First-principles data

Ca2Pd6ZnB (R-3m) | r²SCAN | Vzz at the Ca nucleus: 1.14 ×10²¹ V/m² | quadrupole asymmetry parameter for calcium: 0.00 | Ca quadrupolar coupling constant CQ (absolute value): 1.12 MHz | position of the highest-frequency peak in the calcium NQR spectrum: 0.241 MHz | Vzz at the Pd nucleus: -8.39 ×10²¹ V/m² | quadrupole asymmetry parameter for palladium: 0.09
Er2OS2 (P21/c) | r²SCAN | conduction-band effective mass: 2.40 m0